DFT results

Task: estimate the LDA result for a (001)-oriented surface of tetragonal Ru2Al3 (I4/mmm, #139) (21.4 Å thick film) (remark: doubtful: it includes the strain energy of another functional's geometry).
Answer: surface energy 1.49 J/m2